Computed values

formula & space group & system & theory & remark & result \\
\hline
Nb₃Ru₄Ge₄ (niobium ruthenium germanide) & Immm & - & SevenNet-l3i5 (machine-learned potential) & doubtful: it relaxed to a cell whose proportions differ from the given one's by over 8% & formation energy -0.29 eV/atom \\
CoPt2Pd2 & I4/mmm & at 10 GPa & LDA & - & net magnetic moment 0.57 μB/atom \\
CrSi (chromium silicide) & Pm3̄m & - & revTPSS & - & net magnetic moment 0.85 μB/atom \\
Cr-Mn-Al compound Cr₂Mn₃Al & P4/mmm & external pressure of 7.5 GPa & r2SCAN & - & volume 10.9 Å³/atom \\